Crystal & Symmetry & Method & Remark & Result \\
\hline
MoC & P6$_{3}$/mmc, #194 & rVV10 & doubtful & mean Fermi velocity 3.505 10⁵ m/s \\
ordered AlP$_{0.25}$As$_{0.75}$ & Amm2, #38 & LDA & - & bulk modulus 78 GPa \\